Calculated properties

crystal & space group & system & method & volume [Å^3/atom] \\
\hline
Mg-Ti-Pt compound MgTiPt$_2$ & Fm$\bar{3}$m, no. 225 & - & r2SCAN+rVV10 & 15 \\
ScSbSe & P4/nmm, no. 129 & - & r2SCAN & 24 \\
palladium thallium selenide Pd$_5$TlSe & P4/mmm, no. 123 & - & r2SCAN & 17 \\
Rb$_2$NaCrO$_3$(OH)$_3$ & R3, no. 146 & non-spin-polarized & r2SCAN & 12 \\
CuC3H2O4·H2O & Pmn21 & - & r2SCAN+U+rVV10 & 10 \\
Tb5SnTe4 & I4/m & - & r2SCAN+rVV10 & 29 \\
La-Ni-Cu compound LaNi$_4$Cu & Cmmm, no. 65 & - & PBEsol & 14 \\
yttrium iridium phosphide YIr$_2$P & Pnma, no. 62 & - & r2SCAN & 16 \\